DFT results

r2SCAN meta-GGA run on tetragonal V5FeSi2 (P-4m2) finished: principal component of the electric field gradient at the iron site = 1.49 ×10²¹ V/m², (V_xx − V_yy)/V_zz at the Fe site = 0.00, principal component of the electric field gradient at the silicon site = -1.12 ×10²¹ V/m², (V_xx − V_yy)/V_zz at the Si site = 0.99
r2SCAN+U run on CaCr2O4 (Cmcm) finished: principal component of the electric field gradient at the calcium site = 3.39 ×10²¹ V/m², (V_xx − V_yy)/V_zz at the Ca site = 0.17, unsigned quadrupole coupling constant (QCC) of Ca = 3.34 MHz, Ca NQR frequency ν_NQR (highest line) = 0.715 MHz, principal component of the electric field gradient at the chromium site = -5.38 ×10²¹ V/m², (V_xx − V_yy)/V_zz at the Cr site = 0.28
r2SCAN meta-GGA run on orthorhombic HfCo6Ga6 (Immm) finished: principal component of the electric field gradient at the hafnium site = -7.16 ×10²¹ V/m², (V_xx − V_yy)/V_zz at the Hf site = 0.50, unsigned quadrupole coupling constant (QCC) of Hf = 583 MHz, Hf NQR frequency ν_NQR (highest line) = 122 MHz
r2SCAN+rVV10 run on RbBiBr4 (C2/c) finished: principal component of the electric field gradient at the rubidium site = -2.41 ×10²¹ V/m², (V_xx − V_yy)/V_zz at the Rb site = 0.29, unsigned quadrupole coupling constant (QCC) of Rb = 7.78 MHz, Rb NQR frequency ν_NQR (highest line) = 3.94 MHz, principal component of the electric field gradient at the bismuth site = 3.79 ×10²¹ V/m², (V_xx − V_yy)/V_zz at the Bi site = 0.06
r2SCAN+rVV10 run on trigonal ordered K1.5Li0.5MgCl4 (P-3m1) finished: principal component of the electric field gradient at the lithium site = -0.019 ×10²¹ V/m², (V_xx − V_yy)/V_zz at the Li site = 0.00, unsigned quadrupole coupling constant (QCC) of Li = 0.019 MHz, Li NQR frequency ν_NQR (highest line) = 0.009 MHz, principal component of the electric field gradient at the magnesium site = -1.27 ×10²¹ V/m², (V_xx − V_yy)/V_zz at the Mg site = 0.00
r2SCAN meta-GGA run on cubic Na2NiH6 (Fm-3m) finished: principal component of the electric field gradient at the sodium site = 0.00 ×10²¹ V/m², principal component of the electric field gradient at the nickel site = 0.00 ×10²¹ V/m², principal component of the electric field gradient at the hydrogen site = 1.14 ×10²¹ V/m², (V_xx − V_yy)/V_zz at the H site = 0.00, unsigned quadrupole coupling constant (QCC) of H = 0.079 MHz, H NQR frequency ν_NQR (highest line) = 0.059 MHz
r2SCAN+U run on K2NaMoF6 (Fm-3m) finished: principal component of the electric field gradient at the potassium site = 0.00 ×10²¹ V/m², principal component of the electric field gradient at the sodium site = 0.00 ×10²¹ V/m², principal component of the electric field gradient at the molybdenum site = 0.00 ×10²¹ V/m², principal component of the electric field gradient at the fluorine site = 6.31 ×10²¹ V/m², (V_xx − V_yy)/V_zz at the F site = 0.00
r2SCAN meta-GGA run on monoclinic La3RhAl (C2/m) finished: principal component of the electric field gradient at the rhodium site = -15.1 ×10²¹ V/m², (V_xx − V_yy)/V_zz at the Rh site = 0.07, principal component of the electric field gradient at the aluminum site = -0.86 ×10²¹ V/m², (V_xx − V_yy)/V_zz at the Al site = 0.71, unsigned quadrupole coupling constant (QCC) of Al = 3.04 MHz, Al NQR frequency ν_NQR (highest line) = 0.844 MHz
r2SCAN+rVV10 run on hexagonal ordered Sr0.5Ca0.5As (P-62m) finished: principal component of the electric field gradient at the strontium site = -1.33 ×10²¹ V/m², (V_xx − V_yy)/V_zz at the Sr site = 0.08, unsigned quadrupole coupling constant (QCC) of Sr = 9.83 MHz, Sr NQR frequency ν_NQR (highest line) = 1.64 MHz, principal component of the electric field gradient at the calcium site = -0.94 ×10²¹ V/m², (V_xx − V_yy)/V_zz at the Ca site = 0.12
r2SCAN meta-GGA run on Y2Au4ZnSi3 (P-4m2) finished: principal component of the electric field gradient at the yttrium site = 3.59 ×10²¹ V/m², (V_xx − V_yy)/V_zz at the Y site = 0.70, principal component of the electric field gradient at the zinc site = -2.60 ×10²¹ V/m², (V_xx − V_yy)/V_zz at the Zn site = 0.00, unsigned quadrupole coupling constant (QCC) of Zn = 7.66 MHz, Zn NQR frequency ν_NQR (highest line) = 2.30 MHz
r2SCAN+U+rVV10 run on orthorhombic Al2TiBr8 (Pnnm) finished: principal component of the electric field gradient at the aluminum site = -1.42 ×10²¹ V/m², (V_xx − V_yy)/V_zz at the Al site = 0.35, unsigned quadrupole coupling constant (QCC) of Al = 5.04 MHz, Al NQR frequency ν_NQR (highest line) = 1.48 MHz, principal component of the electric field gradient at the titanium site = -5.27 ×10²¹ V/m², (V_xx − V_yy)/V_zz at the Ti site = 0.53
r2SCAN meta-GGA run on triclinic Ag4Zn3Al2 (P-1) finished: principal component of the electric field gradient at the aluminum site = -0.58 ×10²¹ V/m², (V_xx − V_yy)/V_zz at the Al site = 0.90, unsigned quadrupole coupling constant (QCC) of Al = 2.05 MHz, Al NQR frequency ν_NQR (highest line) = 0.552 MHz
r2SCAN+rVV10 run on monoclinic CH4NaO7P2Sm (P2_1/c) finished: principal component of the electric field gradient at the sodium site = 0.87 ×10²¹ V/m², (V_xx − V_yy)/V_zz at the Na site = 0.85, unsigned quadrupole coupling constant (QCC) of Na = 2.19 MHz, Na NQR frequency ν_NQR (highest line) = 1.22 MHz, principal component of the electric field gradient at the carbon site = 0.19 ×10²¹ V/m², (V_xx − V_yy)/V_zz at the C site = 0.49
r2SCAN meta-GGA run on orthorhombic Ba2PuO3N (Immm) finished: principal component of the electric field gradient at the barium site = -10.2 ×10²¹ V/m², (V_xx − V_yy)/V_zz at the Ba site = 0.53, unsigned quadrupole coupling constant (QCC) of Ba = 58.0 MHz, Ba NQR frequency ν_NQR (highest line) = 30.3 MHz, principal component of the electric field gradient at the nitrogen site = 2.43 ×10²¹ V/m², (V_xx − V_yy)/V_zz at the N site = 0.62
r2SCAN meta-GGA run on orthorhombic K5RhO4 (Pmmn) finished: principal component of the electric field gradient at the rhodium site = 9.12 ×10²¹ V/m², (V_xx − V_yy)/V_zz at the Rh site = 0.66
r2SCAN meta-GGA run on Sr3Te2O9 (P63/mmc) finished: principal component of the electric field gradient at the tellurium site = 8.11 ×10²¹ V/m², (V_xx − V_yy)/V_zz at the Te site = 0.00
r2SCAN meta-GGA run on Ag5F (Cm) finished: principal component of the electric field gradient at the fluorine site = 3.46 ×10²¹ V/m², (V_xx − V_yy)/V_zz at the F site = 0.72
r2SCAN meta-GGA run on monoclinic NaGeTeO5 (C2/c) finished: principal component of the electric field gradient at the sodium site = 1.47 ×10²¹ V/m², (V_xx − V_yy)/V_zz at the Na site = 0.25, unsigned quadrupole coupling constant (QCC) of Na = 3.70 MHz, Na NQR frequency ν_NQR (highest line) = 1.87 MHz, principal component of the electric field gradient at the germanium site = 2.10 ×10²¹ V/m², (V_xx − V_yy)/V_zz at the Ge site = 0.89
r2SCAN meta-GGA run on tetragonal Ta4MoC4 (I4/m) finished: principal component of the electric field gradient at the tantalum site = 12.9 ×10²¹ V/m², (V_xx − V_yy)/V_zz at the Ta site = 0.31, unsigned quadrupole coupling constant (QCC) of Ta = 987 MHz, Ta NQR frequency ν_NQR (highest line) = 209 MHz, principal component of the electric field gradient at the molybdenum site = 3.76 ×10²¹ V/m², (V_xx − V_yy)/V_zz at the Mo site = 0.00
r2SCAN meta-GGA run on monoclinic Hf2IrPd (C2/m) finished: principal component of the electric field gradient at the palladium site = 7.11 ×10²¹ V/m², (V_xx − V_yy)/V_zz at the Pd site = 0.72, unsigned quadrupole coupling constant (QCC) of Pd = 113 MHz, Pd NQR frequency ν_NQR (highest line) = 31.4 MHz
r2SCAN+rVV10 run on tetragonal Rb2KSbSe4 (I-42m) finished: principal component of the electric field gradient at the selenium site = 47.9 ×10²¹ V/m², (V_xx − V_yy)/V_zz at the Se site = 0.00
r2SCAN meta-GGA run on hexagonal La3AuIn3Ge2 (P-62m) finished: principal component of the electric field gradient at the lanthanum site = 3.70 ×10²¹ V/m², (V_xx − V_yy)/V_zz at the La site = 0.41, unsigned quadrupole coupling constant (QCC) of La = 18.4 MHz, La NQR frequency ν_NQR (highest line) = 3.89 MHz, principal component of the electric field gradient at the indium site = -6.54 ×10²¹ V/m², (V_xx − V_yy)/V_zz at the In site = 0.63
r2SCAN meta-GGA run on orthorhombic LaOS (Cmce) finished: principal component of the electric field gradient at the lanthanum site = 7.06 ×10²¹ V/m², (V_xx − V_yy)/V_zz at the La site = 0.46, unsigned quadrupole coupling constant (QCC) of La = 35.2 MHz, La NQR frequency ν_NQR (highest line) = 7.37 MHz, principal component of the electric field gradient at the oxygen site = 0.85 ×10²¹ V/m², (V_xx − V_yy)/V_zz at the O site = 0.47
r2SCAN+rVV10 run on SrGe2S5 (Fd-3m) finished: principal component of the electric field gradient at the strontium site = -7.64 ×10²¹ V/m², (V_xx − V_yy)/V_zz at the Sr site = 0.00, unsigned quadrupole coupling constant (QCC) of Sr = 56.4 MHz, Sr NQR frequency ν_NQR (highest line) = 9.39 MHz, principal component of the electric field gradient at the germanium site = -5.29 ×10²¹ V/m², (V_xx − V_yy)/V_zz at the Ge site = 0.00